Simulation summary

ZB indium(III) phosphide, diffusion of the Y(In)-V(In) complex, path: the lowest for long-range travel, charge -3 by HSE06 (remark: a rival form or path lies close; the same calculation in r2SCAN missed its lab check) → migration volume (positive if pressure raises the barrier) -2.0 Å3, rate of change of the diffusion barrier with equibiaxial tensile strain in the (001) plane, lowest value over orientations -42 meV/%, strain derivative of the migration barrier for biaxial strain in the (001) plane (tensile positive), maximum over orientations 92 meV/%, smallest signed change in migration barrier per unit tensile strain over all orientations, uniaxial stress along [110] -27 meV/%, maximum strain derivative of the migration barrier over orientations, uniaxial stress along [110] (tensile strain positive) 81 meV/%